First-principles data

[HISS] cubic FrK2As (space group Fm-3m, no. 225), (110) surface plane, 5.9 Å film: E_vac − E_VBM = 2.02 eV
[DFT-HSE06] rhombohedral InGa4N2As3 (space group R3m, no. 160), (11-20) surface plane, 5.6 Å film (remark: doubtful: the cell's symmetry or starting geometry may have kept it from a lower structure): E_vac − E_VBM = 5.41 eV
[DFT (LDA)] SbAsO3 (space group P21/c), sheet, 1 layer: E_vac − E_VBM = 6.21 eV
[r2SCAN+D3(BJ)] VSCl (space group C2/m), sheet, 1 layer: E_vac − E_VBM = 5.91 eV
[DFT-PBEsol] monoclinic Sr2AlGeAs (space group P21/m, no. 11), (100) surface plane, 14.6 Å film: E_vac − E_VBM = 3.11 eV
[DFT-PBEsol] tetragonal AgCl (silver(I) chloride) (space group P42/mnm, no. 136), (100) surface plane, 7.1 Å film: E_vac − E_VBM = 5.99 eV; vs experiment: AgCl (Fm-3m): ionisation energy 7.55 eV (UPS)
[HSE06+D3] monoclinic InSeF (space group C2/m, no. 12), nanosheet, 1 layer: E_vac − E_VBM = 6.74 eV
[DFT-PBEsol] t-hafnium dioxide, (101) surface plane, 5.8 Å film: E_vac − E_VBM = 6.63 eV
[DFT-PBEsol] monoclinic ScCuSSe (space group C2/m, no. 12), (100) surface plane, 6.2 Å film: E_vac − E_VBM = 4.67 eV
[LDA+U] monoclinic V2O5 (vanadia) (space group P21/c, no. 14), nanosheet, 2 layers: E_vac − E_VBM = 8.90 eV
[DFT (LDA)] monoclinic ordered Ge0.75Si0.25 (space group P21/m, no. 11), (010) surface plane, 11.8 Å film, hydrogen-capped: E_vac − E_VBM = 4.49 eV
[r2SCAN+D4] tetragonal CsAgCl2 (space group P4/nmm, no. 129), (001) surface plane, 9.7 Å film: E_vac − E_VBM = 5.33 eV